First-principles data

Task: estimate the DFT-PBEsol result for the PrAlGe(110) surface (space group I41md) (slab thickness = 4.4 Å).
Answer: magnetic moment per atom 0.75 μB per atom

Q: What does HISS give for a sheet of Mn2NiO8 (space group P-3) (3 monolayers)?
A: The magnetic moment per atom is 0.18 μB per atom.

Q: What does DFT-HSE06 give for a sheet of MnAsSe4 (space group C2/m) (1 layer thick)?
A: The magnetic moment per atom is 0.39 μB per atom.

Task: estimate the optB88-vdW result for the VIr2(001) surface (space group I41/amd) (slab thickness = 17.3 Å).
Answer: magnetic moment per atom 0.08 μB per atom

Task: estimate the LDA+U result for the KUF6(11-20) surface (space group R-3) (slab thickness = 11.5 Å).
Answer: magnetic moment per atom 0.12 μB per atom

Task: estimate the DFT (LDA) result for the FePt2Ni6(100) surface (space group C2/m) (slab thickness = 7.7 Å).
Answer: magnetic moment per atom 0.83 μB per atom

Task: estimate the DFT-r2SCAN result for the Cr2InCl6(11-20) surface (space group P-31m) (slab thickness = 12.4 Å).
Answer: magnetic moment per atom 0.78 μB per atom

Task: estimate the DFT-r2SCAN result for the RhCo8(100) surface (space group I4/mmm) (slab thickness = 14.9 Å).
Answer: magnetic moment per atom 1.80 μB per atom

Task: estimate the PBEsol+SOC result for the WMnFeAl(110) surface (space group F-43m) (slab thickness = 4.1 Å).
Answer: magnetic moment per atom 0.51 μB per atom

Q: What does DFT-HSE06 give for the (110) surface of CuV2O6 (space group P-1) (9.6 Å film)?
A: The magnetic moment per atom is 0.11 μB per atom.

Task: estimate the PBEsol+SOC result for RbNiBr3 (space group P63/mmc) (remark: not the ground state).
Answer: magnetic moment per atom 0.40 μB per atom

Task: estimate the DFT-PBEsol result for the Fe2Pt(001) surface (space group I41/amd) (slab thickness = 11.3 Å).
Answer: magnetic moment per atom 1.97 μB per atom

Task: estimate the PBEsol+SOC result for the VPt7(100) surface (space group I4/mmm) (slab thickness = 3.9 Å).
Answer: magnetic moment per atom 0.00 μB per atom

Task: estimate the BLYP result for the MgMnAu2(110) surface (space group P4/mmm) (slab thickness = 11.3 Å).
Answer: magnetic moment per atom 1.02 μB per atom

Q: What does vdW-DF2 give for IrCoGe2 (space group P4/mmm)?
A: The magnetic moment per atom is 0.11 μB per atom.

Task: estimate the DFT (LDA) result for the Fe5AlSi4(101) surface (space group P4/mmm) (slab thickness = 10.8 Å).
Answer: magnetic moment per atom 0.23 μB per atom

Q: What does DFT-r2SCAN give for the Mn3Ga2Al2(100) surface (space group C2/m) (slab thickness = 4.0 Å)?
A: The magnetic moment per atom is 1.53 μB per atom.

Task: estimate the DFT-r2SCAN result for the (11-20) surface of KGeVCl6 (space group P312) (6.5 Å film).
Answer: magnetic moment per atom 0.22 μB per atom

Q: What does DFT-r2SCAN give for the TiFeIrGa(110) surface (space group F-43m) (slab thickness = 10.5 Å) (remark: doubtful)?
A: The magnetic moment per atom is 0.24 μB per atom.

Q: What does DFT-HSE06 give for Rh3CoAl4 (space group P4/mmm)?
A: The magnetic moment per atom is 0.13 μB per atom.

Task: estimate the PBEsol+SOC result for the (100) surface of UCuPO (space group P4/nmm) (3.7 Å film) (remark: doubtful: the cells may be in different spin or electronic states, so their differences needn't come from the stated change).
Answer: magnetic moment per atom 0.42 μB per atom

Task: estimate the HISS result for the (010) surface of AgMnBr3 (space group C2/m) (12.2 Å film).
Answer: magnetic moment per atom 1.00 μB per atom

Task: estimate the DFT-r2SCAN result for the Rb2TiF5(010) surface (space group Immm) (slab thickness = 9.5 Å).
Answer: magnetic moment per atom 0.12 μB per atom

Q: What does DFT-HSE06 give for the (110) surface of Gd2OS2 (space group P21/c) (10.6 Å film)?
A: The magnetic moment per atom is 2.80 μB per atom.